{"compound": "nitrogen-decorated oxygen vacancy close to the a-Al2O3/bixbyite-In2O3(001) interface", "system": "located in bixbyite-type In2O3 at a distance of 4.7 Å from interface 1", "method": "HISS", "remark": "one site in one model; the same calculation in HSE06 missed its lab check", "E(+3/+2) − EV in bixbyite In2O3 [eV]": 1.83, "E(+2/0) − EV in bixbyite In2O3 [eV]": 2.10, "E(0/-1) − EV in bixbyite In2O3 [eV]": 2.50}